Calculated properties

When Mg3CuO4 (space group P2/m) is calculated with SevenNet-0 (machine-learned potential), the formation enthalpy is -2.14 eV per atom. When monoclinic HfTi2C3 (space group #12) (-2% uniaxial deformation along [100]) is calculated with PBE, the E_strained − E_unstrained is 5.978 meV/atom and the uniaxial stress σ (positive in tension) is -8.089 GPa. We ran RPBE on cubic TiNbCl6 (space group #225) and found that its bulk elastic modulus is 49 GPa. When TiV3O8 (space group Pmmm) is calculated with r²SCAN (remark: doubtful: it includes the strain energy of another functional's geometry), the formation enthalpy is -2.79 eV per atom. When tetragonal Hf2GeSiO8 (space group #119) is calculated with r²SCAN, the hole eff. mass (directional harmonic avg.) is 2.733 m_0. When rhombohedral sodium niobate (NaNbO3) (space group #160) (+0.8% isotropic strain within the (0001) plane) is calculated with GW (G0W0@PBEsol), the calculated energy band gap is 3.93 eV. Experimentally, unstrained NaNbO3 (orthorhombic perovskite, Pbcm) has a band gap of 3.45 eV. When an atomically thin sheet of GeSSe is calculated with r²SCAN, the calculated energy band gap is 0.34 eV. When orthorhombic NbTi2TaSi4 (space group #47) (at 16 GPa) is calculated with PBEsol, the calculated energy band gap is 0.00 eV. We ran GLLB-SC on LiCuIn2Te4 (space group I-4) (+3% biaxial strain in the (001) plane) and found that its calculated energy band gap is 1.26 eV. We ran GLLB-SC on monoclinic ordered CdS0.8Se0.2 (space group #8) (+3% (010) biaxial strain, out-of-plane dimension fixed) and found that its calculated lowest direct bandgap is 1.716 eV. When PdNiSi2 (space group Pmn21) (+1% uniaxial strain along [001]) is calculated with r²SCAN (remark: doubtful), the electronic density of states near the Fermi level (within about 0.2 eV) is 0.235 states/eV per atom. We ran HSE06 on an atomically thin sheet of PbTiBr6 and found that its electron affinity is 4.79 eV. We ran PBEsol on monoclinic YScTa2O8 (space group #3) (-0.8% isotropic strain within the (001) plane) (remark: doubtful) and found that its CBM effective mass is 1.61 m_0. We ran PBEsol on wurtzite indium arsenide (+1% isotropic strain within the (11-20) plane) and found that its unit-cell edge length a is 4.322 Å, its c is 7.133 Å, its density ρ is 5.510 g cm⁻³, its average nearest-neighbor distance ⟨d_NN⟩ is 2.642 Å, its shortest As–neighbor distance in the first coordination shell is 2.642 Å and its largest As–ligand distance in the first coordination shell is 2.661 Å. In the lab, unstrained InAs (wurtzite, P63mc) shows a = 4.274 Å. In the lab, unstrained InAs (zincblende, F-43m) shows a density of 5.667 g/cm³. We ran GW (G0W0@LDA) on trigonal WMoS3Se (space group #156) (+1.6% isotropic strain within the (0001) plane) (remark: doubtful) and found that its calculated energy band gap is 0.90 eV. When tetragonal Nb2MnFe (space group #123) (keeping the V2MnFe lattice) is calculated with PBEsol, the calculated energy band gap is 0.00 eV. We ran PBE+U on trigonal NaFeVF6 (space group #150) and found that its maximum atom-resolved spin moment is 3.790 Bohr magnetons. We ran PBE on tetragonal LaScAl2O6 (space group #121) (at 1.5 GPa) and found that its unit-cell edge length a is 5.260 Å, its c is 7.478 Å, its density ρ is 5.359 g cm⁻³, its average nearest-neighbor distance ⟨d_NN⟩ is 1.985 Å and its average Sc-site bond length (4 nearest neighbors) is 2.181 Å. When monoclinic NbWS4 (space group #8) (-1.2% isotropic strain within the (100) plane) is calculated with GFN1-xTB (tight binding), the electronic density of states near the Fermi level (within about 0.2 eV) is 0.678 states/eV per atom and the mean in-plane stress (negative in compression) is -2.378 GPa. We ran PBE0 on tetragonal Sc5GaN6 (space group #123) (keeping the Sc5InN6 lattice) and found that its calculated energy band gap is 1.89 eV. When orthorhombic Mg3Hf2O7 (space group #36) is calculated with r²SCAN, the CBM effective mass is 0.46 m_0. We ran r²SCAN on an atomically thin sheet of lanthanum tritelluride (LaTe3) (remark: without LO-TO splitting) and found that its highest optical phonon frequency at Γ is 208 cm⁻¹. We ran r²SCAN on La2FeAlO6 (space group P4/mmm) (remark: doubtful: it includes the strain energy of another functional's geometry) and found that its formation enthalpy is -3.11 eV per atom. We ran rigid-ion Morse (force field) on Mg3Zn2O5 (space group I4/mmm) (at 5 GPa) and found that its average volume per atom is 9.1 Å³ per atom. When monoclinic SnGe2Si3N8 (space group #6) (at 5 GPa) is calculated with LDA, the CBM effective mass is 0.42 m_0. When rhombohedral MgScGaO4 (space group #160) is calculated with PBE, the unit-cell edge length a is 3.330 Å, the c is 25.30 Å, the density ρ is 4.163 g cm⁻³, the average nearest-neighbor distance ⟨d_NN⟩ is 1.990 Å, the shortest Mg–neighbor distance in the first coordination shell is 1.981 Å and the largest Mg–ligand distance in the first coordination shell is 2.009 Å. We ran PBEsol on hexagonal ordered Ta0.5Nb0.5Co3 (space group #187) (+3.6% uniaxial deformation along [1-100]) and found that its calculated energy band gap is 0.00 eV. When tetragonal LiInSnSb2 (space group #115) is calculated with PBE, the average volume per atom is 34.4 Å³ per atom. When cubic Li3PbGaTe4 (space group #215) is calculated with HSE06, the calculated lowest direct bandgap is 1.153 eV. We ran GFN1-xTB (tight binding) on Sn2PbSi5 (space group Cmm2) (-2% biaxial strain in the (001) plane) (remark: doubtful: it relaxed to a cell whose proportions differ from the given one's by over 8%) and found that its E_strained − E_unstrained is 6.550 meV/atom and its mean in-plane stress (negative in compression) is -1.952 GPa. We ran LDA on hexagonal V3ReS4Se4 (space group #187) (remark: doubtful: it includes the strain energy of another functional's geometry) and found that its formation enthalpy is -0.80 eV per atom. When monoclinic InAl3P2As2 (space group #6) (+2.4% isotropic strain within the (001) plane) is calculated with PBE (remark: doubtful), the static k value is 12.7.